- As_2O≡Ga• centre near the interface of Al$_2$O$_3$ on cation-terminated In$_{0.5}$Ga$_{0.5}$As(001), 0.5 Å into the In0.5Ga0.5As from interface 2, the lower cation-terminated (001) face of In0.5Ga0.5As against Al2O3, total charge 0, reaction: among the atoms of Ga-H + H′2, a step that breaks In-H and H-H and forms Ga-H, In-O and H-H: r²SCAN+rVV10 (remark: one path at one site in one model; not checked against measurements) E$_{FS}$ relative to isolated neutral passivated site + H$_2$(g) 0.07 eV
- a Ge dangling bond (backed by three Ge) near the interface of HfO2 on Ge(001), 0.7 Å into the Ge from interface 2, the lower (001) face of Ge against HfO2, total charge 0, reaction: Ge-H + H′2 → Ge-H′ + HH′: HISS (remark: one path at one site in one model; an end point may not be fully relaxed; not checked against measurements) E$_{FS}$ relative to isolated neutral passivated site + H$_2$(g) 0.07 eV